LDA run on LiOsCl6 in P-1 finished: net magnetic moment = 0.00 μB per atom
r2SCAN+D3(BJ) run on OsHBr6 in C2/m, at 2 GPa finished: net magnetic moment = 0.00 μB per atom